DFT results

We ran r2SCAN+rVV10 shifted to the HSE06 gap on RbLuZnS3 [Cmcm] and found that its long-wavelength index of refraction is 2.17, its electronic contribution to the dielectric constant is 4.72, its RI at 589 nm is 2.25, its double refraction at long wavelengths is 0.106, its optical anisotropy Δn (589 nm) is 0.125 and its Abbe number is 20.
When RbSr2PuO5 [Immm] is calculated with r2SCAN shifted to the HSE06 gap, the long-wavelength index of refraction is 1.87, the electronic contribution to the dielectric constant is 3.51, the RI at 589 nm is 1.91, the double refraction at long wavelengths is 0.095, the optical anisotropy Δn (589 nm) is 0.103 and the Abbe number is 29.
We ran r2SCAN+rVV10 shifted to the HSE06 gap on C₁₅H₉Br₃N₂O₄S [P-1, triclinic] and found that its long-wavelength index of refraction is 1.89, its electronic contribution to the dielectric constant is 3.58, its RI at 589 nm is 1.97, its double refraction at long wavelengths is 0.416, its optical anisotropy Δn (589 nm) is 0.521 and its Abbe number is 13.
When TlRu(SO4)2 [R-3] is calculated with r2SCAN shifted to the HSE06 gap, the long-wavelength index of refraction is 1.85, the electronic contribution to the dielectric constant is 3.41, the RI at 589 nm is 1.89, the double refraction at long wavelengths is 0.021, the optical anisotropy Δn (589 nm) is 0.034 and the lowest photon energy with direct absorption coefficient α_dir ≥ 1 μm⁻¹ is 2.74 eV.
We ran r2SCAN+rVV10 shifted to the HSE06 gap on cadmium phosphinate (Cd(H₂PO₂)₂) [C2/c, monoclinic] and found that its long-wavelength index of refraction is 1.65, its electronic contribution to the dielectric constant is 2.74, its RI at 589 nm is 1.67, its double refraction at long wavelengths is 0.050, its optical anisotropy Δn (589 nm) is 0.051 and its Abbe number is 55.
We ran r2SCAN+rVV10 shifted to the HSE06 gap on C₂₄H₂₆CuO₄ [P-1, triclinic] and found that its long-wavelength index of refraction is 1.73, its electronic contribution to the dielectric constant is 2.99, its RI at 589 nm is 1.76, its double refraction at long wavelengths is 0.171, its optical anisotropy Δn (589 nm) is 0.189 and its Abbe number is 28.
When MgCdS2 [C2/m] is calculated with r2SCAN shifted to the HSE06 gap, the long-wavelength index of refraction is 2.46, the electronic contribution to the dielectric constant is 6.06, the RI at 589 nm is 2.59, the double refraction at long wavelengths is 0.024, the optical anisotropy Δn (589 nm) is 0.040 and the lowest photon energy with direct absorption coefficient α_dir ≥ 1 μm⁻¹ is 3.24 eV.
We ran r2SCAN+rVV10 shifted to the HSE06 gap on Zn₂Sn₂SbAs₃ [C2, monoclinic] and found that its long-wavelength index of refraction is 3.71, its electronic contribution to the dielectric constant is 13.8, its RI at 589 nm is 4.51, its double refraction at long wavelengths is 0.222, its optical anisotropy Δn (589 nm) is 0.388 and its lowest photon energy with direct absorption coefficient α_dir ≥ 1 μm⁻¹ is 0.65 eV.